NbPdTi3 (space group C2/m, No. 12) by r2SCAN -> volume-specific absorption cross-section σ_abs/V of a small sphere in H₂O (400–700 nm) 14 μm²/μm³, volume-specific absorption cross-section σ_abs/V of a small sphere in H₂O (700–1350 nm) 4.0 μm²/μm³
Ru2Zn3 (space group P4132) by r2SCAN -> volume-specific absorption cross-section σ_abs/V of a small sphere in H₂O (400–700 nm) 10 μm²/μm³, volume-specific absorption cross-section σ_abs/V of a small sphere in H₂O (700–1350 nm) 3.4 μm²/μm³
Ca2GaO6Pt (space group P21/c, No. 14) by r2SCAN -> volume-specific absorption cross-section σ_abs/V of a small sphere in H₂O (400–700 nm) 3.8 μm²/μm³, volume-specific absorption cross-section σ_abs/V of a small sphere in H₂O (700–1350 nm) 3.9 μm²/μm³
GaRhRuY2 (space group Imm2, No. 44) by r2SCAN -> volume-specific absorption cross-section σ_abs/V of a small sphere in H₂O (400–700 nm) 14 μm²/μm³, volume-specific absorption cross-section σ_abs/V of a small sphere in H₂O (700–1350 nm) 5.6 μm²/μm³
Ca3CuGe3 (space group C2/m) by r2SCAN -> volume-specific absorption cross-section σ_abs/V of a small sphere in H₂O (400–700 nm) 11 μm²/μm³, volume-specific absorption cross-section σ_abs/V of a small sphere in H₂O (700–1350 nm) 6.2 μm²/μm³
As3Bi4 (space group R-3m, No. 166) by r2SCAN+rVV10 -> volume-specific absorption cross-section σ_abs/V of a small sphere in H₂O (400–700 nm) 5.3 μm²/μm³, volume-specific absorption cross-section σ_abs/V of a small sphere in H₂O (700–1350 nm) 1.4 μm²/μm³
Mg2Pd4ScY (space group R-3m, No. 166) by r2SCAN -> volume-specific absorption cross-section σ_abs/V of a small sphere in H₂O (400–700 nm) 34 μm²/μm³, volume-specific absorption cross-section σ_abs/V of a small sphere in H₂O (700–1350 nm) 3.4 μm²/μm³
Ti4NbPt5 (space group P4/mmm) by r2SCAN -> volume-specific absorption cross-section σ_abs/V of a small sphere in H₂O (400–700 nm) 14 μm²/μm³, volume-specific absorption cross-section σ_abs/V of a small sphere in H₂O (700–1350 nm) 4.4 μm²/μm³
AlEr2 (space group Pnma, No. 62) by r2SCAN -> volume-specific absorption cross-section σ_abs/V of a small sphere in H₂O (400–700 nm) 18 μm²/μm³, volume-specific absorption cross-section σ_abs/V of a small sphere in H₂O (700–1350 nm) 5.3 μm²/μm³
HfMg2Pd2 (space group Cmmm, No. 65) by r2SCAN -> volume-specific absorption cross-section σ_abs/V of a small sphere in H₂O (400–700 nm) 27 μm²/μm³, volume-specific absorption cross-section σ_abs/V of a small sphere in H₂O (700–1350 nm) 5.1 μm²/μm³
CFeGaY2 (space group P4/mmm, No. 123) by r2SCAN -> volume-specific absorption cross-section σ_abs/V of a small sphere in H₂O (400–700 nm) 16 μm²/μm³, volume-specific absorption cross-section σ_abs/V of a small sphere in H₂O (700–1350 nm) 7.5 μm²/μm³
Y2ScPdO (space group P4/mmm) by r2SCAN -> volume-specific absorption cross-section σ_abs/V of a small sphere in H₂O (400–700 nm) 22 μm²/μm³, volume-specific absorption cross-section σ_abs/V of a small sphere in H₂O (700–1350 nm) 8.9 μm²/μm³
AlC2PV4 (space group P-6m2, No. 187) by r2SCAN -> volume-specific absorption cross-section σ_abs/V of a small sphere in H₂O (400–700 nm) 12 μm²/μm³, volume-specific absorption cross-section σ_abs/V of a small sphere in H₂O (700–1350 nm) 4.0 μm²/μm³
AlPd4Ti (space group C2/m, No. 12) by r2SCAN -> volume-specific absorption cross-section σ_abs/V of a small sphere in H₂O (400–700 nm) 13 μm²/μm³, volume-specific absorption cross-section σ_abs/V of a small sphere in H₂O (700–1350 nm) 5.7 μm²/μm³
TiV4W5 (space group P4/mmm, No. 123) by r2SCAN -> volume-specific absorption cross-section σ_abs/V of a small sphere in H₂O (400–700 nm) 11 μm²/μm³, volume-specific absorption cross-section σ_abs/V of a small sphere in H₂O (700–1350 nm) 5.0 μm²/μm³
AgLi (space group I41/amd, No. 141) by r2SCAN -> volume-specific absorption cross-section σ_abs/V of a small sphere in H₂O (400–700 nm) 28 μm²/μm³, volume-specific absorption cross-section σ_abs/V of a small sphere in H₂O (700–1350 nm) 2.4 μm²/μm³
Bi2Pd2Sr (space group P21/m, No. 11) by r2SCAN+rVV10 -> volume-specific absorption cross-section σ_abs/V of a small sphere in H₂O (400–700 nm) 26 μm²/μm³, volume-specific absorption cross-section σ_abs/V of a small sphere in H₂O (700–1350 nm) 6.4 μm²/μm³
RuSr2Zn6 (space group P-3m1, No. 164) by r2SCAN -> volume-specific absorption cross-section σ_abs/V of a small sphere in H₂O (400–700 nm) 17 μm²/μm³, volume-specific absorption cross-section σ_abs/V of a small sphere in H₂O (700–1350 nm) 4.9 μm²/μm³
MoMn5 (space group F-43m) by r2SCAN -> volume-specific absorption cross-section σ_abs/V of a small sphere in H₂O (400–700 nm) 9.6 μm²/μm³, volume-specific absorption cross-section σ_abs/V of a small sphere in H₂O (700–1350 nm) 2.7 μm²/μm³
AgSrZn (space group Pnma, No. 62) by r2SCAN -> volume-specific absorption cross-section σ_abs/V of a small sphere in H₂O (400–700 nm) 27 μm²/μm³, volume-specific absorption cross-section σ_abs/V of a small sphere in H₂O (700–1350 nm) 5.8 μm²/μm³
BiPd2Y (space group Fm-3m, No. 225) by r2SCAN -> volume-specific absorption cross-section σ_abs/V of a small sphere in H₂O (400–700 nm) 21 μm²/μm³, volume-specific absorption cross-section σ_abs/V of a small sphere in H₂O (700–1350 nm) 4.0 μm²/μm³
AuInTi (space group P63/mmc, No. 194) by r2SCAN -> volume-specific absorption cross-section σ_abs/V of a small sphere in H₂O (400–700 nm) 14 μm²/μm³, volume-specific absorption cross-section σ_abs/V of a small sphere in H₂O (700–1350 nm) 4.9 μm²/μm³
GeLaORh (space group P4/nmm, No. 129) by r2SCAN -> volume-specific absorption cross-section σ_abs/V of a small sphere in H₂O (400–700 nm) 17 μm²/μm³, volume-specific absorption cross-section σ_abs/V of a small sphere in H₂O (700–1350 nm) 3.5 μm²/μm³
CrFeIr (space group P-6m2, No. 187) by r2SCAN -> volume-specific absorption cross-section σ_abs/V of a small sphere in H₂O (400–700 nm) 7.5 μm²/μm³, volume-specific absorption cross-section σ_abs/V of a small sphere in H₂O (700–1350 nm) 2.4 μm²/μm³
Mg2OSc6 (space group Fm-3m, No. 225) by r2SCAN -> volume-specific absorption cross-section σ_abs/V of a small sphere in H₂O (400–700 nm) 25 μm²/μm³, volume-specific absorption cross-section σ_abs/V of a small sphere in H₂O (700–1350 nm) 6.3 μm²/μm³
AsPd3Sn2 (space group Cmc21, No. 36) by r2SCAN -> volume-specific absorption cross-section σ_abs/V of a small sphere in H₂O (400–700 nm) 15 μm²/μm³, volume-specific absorption cross-section σ_abs/V of a small sphere in H₂O (700–1350 nm) 4.5 μm²/μm³
Ni9Sb2Sc (space group P4/mmm, No. 123) by r2SCAN -> volume-specific absorption cross-section σ_abs/V of a small sphere in H₂O (400–700 nm) 17 μm²/μm³, volume-specific absorption cross-section σ_abs/V of a small sphere in H₂O (700–1350 nm) 3.4 μm²/μm³
NiPdRhTa (space group Pmmm, No. 47) by r2SCAN -> volume-specific absorption cross-section σ_abs/V of a small sphere in H₂O (400–700 nm) 6.5 μm²/μm³, volume-specific absorption cross-section σ_abs/V of a small sphere in H₂O (700–1350 nm) 2.0 μm²/μm³
ordered Hf0.2Zr0.8Ru (space group P4/mmm, No. 123) by r2SCAN -> volume-specific absorption cross-section σ_abs/V of a small sphere in H₂O (400–700 nm) 10 μm²/μm³, volume-specific absorption cross-section σ_abs/V of a small sphere in H₂O (700–1350 nm) 4.6 μm²/μm³
AgMg4 (space group R-3m, No. 166) by r2SCAN -> volume-specific absorption cross-section σ_abs/V of a small sphere in H₂O (400–700 nm) 6.1 μm²/μm³, volume-specific absorption cross-section σ_abs/V of a small sphere in H₂O (700–1350 nm) 0.99 μm²/μm³
Ba2Pt6SbP (space group C2/m) by r2SCAN -> volume-specific absorption cross-section σ_abs/V of a small sphere in H₂O (400–700 nm) 19 μm²/μm³, volume-specific absorption cross-section σ_abs/V of a small sphere in H₂O (700–1350 nm) 6.1 μm²/μm³
BiLa4PSb2 (space group P2/m, No. 10) by r2SCAN+rVV10 -> volume-specific absorption cross-section σ_abs/V of a small sphere in H₂O (400–700 nm) 11 μm²/μm³, volume-specific absorption cross-section σ_abs/V of a small sphere in H₂O (700–1350 nm) 5.1 μm²/μm³